First-principles data

| crystal | symmetry | method | remark | result |
|---|---|---|---|---|
| La2Sc2HfZrPt4 | C222, #21 | PBEsol | - | longitudinal speed of sound in a polycrystal 3.836 km/s; transverse speed of sound in a polycrystal 1.667 km/s; elastic Debye temperature 198.9 K |
| PdAuAl4 | P4/mmm, #123 | MACE-MPA-0 (machine-learned potential) | without LO-TO splitting | highest zone-center phonon 294 cm⁻¹ |